Simulation summary

| compound | space group | theory | Debye characteristic temperature from elastic data [K] |
|---|---|---|---|
| In₂Ni₂Sr | C2/m | PBEsol | 246.9 |